First-principles data

At the SevenNet-l3i5 (machine-learned potential) level, ordered SnTi$_{0.5}$Zr$_{0.5}$O$_{3}$ [P4/mmm, no. 123] shows a compression modulus of 162 GPa.

According to SevenNet-0+D3(BJ) (machine-learned potential), ordered Ba$_{0.5}$Sr$_{0.5}$ZrO$_{3}$ [Fm$\bar{3}$m, no. 225] has a compression modulus of 161 GPa.

According to GGA-PBE, cadmium(II) fluoride [Fm$\bar{3}$m, no. 225] (at the lattice parameters of HgF$_{2}$) has a compression modulus of 60 GPa. Experiment gives unstrained CdF2 (Fm-3m) a bulk modulus of 105.4 GPa (adiabatic).

At the GGA-PBEsol level, titanium difluoride [Fm$\bar{3}$m, no. 225] shows a compression modulus of 125 GPa.

According to SevenNet-0 (machine-learned potential), In$_{2}$Cd$_{3}$SnO$_{8}$ [Cm, no. 8] has a compression modulus of 102 GPa.

At the MACE-MPA-0 (machine-learned potential) level, CdZnHf2O6 [R3] shows a compression modulus of 142 GPa.

At the PET-OMat-S (machine-learned potential) level, AlTa$_{2}$IrCo$_{8}$ [Cm, no. 8] shows a compression modulus of 185 GPa.

According to SevenNet-0 (machine-learned potential), ordered K$_{3}$OBr$_{0.5}$I$_{0.5}$ [P4/mmm, no. 123] has a compression modulus of 20 GPa.

At the PET-OMAD-S (machine-learned potential) level, MgLi6Zn [P4/mmm] shows a compression modulus of 21 GPa.

At the MACE-MPA-0 (machine-learned potential) level, Hf$_{4}$ZrC$_{4}$O [R3m, no. 160] shows a compression modulus of 256 GPa.

According to MACE-MPA-0 (machine-learned potential), ordered Sr$_{0.5}$Ca$_{0.5}$S [R$\bar{3}$m, no. 166] has a compression modulus of 54 GPa.

At the PET-OMat-S (machine-learned potential) level, MnCo$_{2}$Ni [P4mm, no. 99] shows a compression modulus of 108 GPa.